According to r2SCAN+rVV10, the polar Pca2₁ phase of HfO2 with 6.25 cat.% Ce ((111) thin film under +3% epitaxial strain, equal biaxial, one Hf30Ce2O64 SQS supercell, single-domain, Cartesian 1 along the longest lattice vector of the polar cell, 3 along +P with fluorite as the zero of polarization) has a clamped-ion elastic constant C33 of 420 GPa.